{"compound": "ScFeSi (scandium iron silicide)", "space_group": "I4/mmm, tetragonal", "method": "DFT (PBEsol)", "elastic tensor component C33 [GPa]": 193.5, "elastic tensor component C44 [GPa]": 49.38, "Poisson's ratio (Hill)": 0.251, "longitudinal sound speed in the polycrystalline material [km s⁻¹]": 6.769, "transverse acoustic velocity vT in polycrystalline form [km s⁻¹]": 3.905, "Debye temperature derived from elastic moduli [K]": 522.0}
{"compound": "Ti-Al compound Ti₂Al₃", "space_group": "I4/mmm, tetragonal", "method": "DFT (PBEsol)", "elastic tensor component C33 [GPa]": 185.9, "elastic tensor component C44 [GPa]": 9.08, "Poisson's ratio (Hill)": 0.382}
{"compound": "CoCuO₃ (cobalt copper oxide)", "space_group": "R3̄, rhombohedral", "method": "DFT (PBEsol)", "elastic tensor component C33 [GPa]": 279.6, "elastic tensor component C44 [GPa]": 42.25, "Poisson's ratio (Hill)": 0.377, "longitudinal sound speed in the polycrystalline material [km s⁻¹]": 6.889, "transverse acoustic velocity vT in polycrystalline form [km s⁻¹]": 3.064, "Debye temperature derived from elastic moduli [K]": 496.2}
{"compound": "Y-Ni-Al compound YNiAl₅", "space_group": "P4/mmm, tetragonal", "method": "hybrid DFT (HSE06)", "elastic tensor component C33 [GPa]": 223.3, "elastic tensor component C44 [GPa]": 56.63, "Poisson's ratio (Hill)": 0.200}